Calculated properties

According to RPBE-D3//r2SCAN+rVV10, Al2Cl6 adsorbed on hydroxylated α-cristobalite SiO2(101) with 4.9 single Si–OH groups per nm² (coverage 0.61 per nm², intact) (remark: the same calculation in r2SCAN+rVV10 missed its lab check; partly dissociated, with a bond stretched by over 18%; at best metastable, as a reacted form is lower in r2SCAN+rVV10) has an adsorption energy (negative if bound) of -1.10 eV.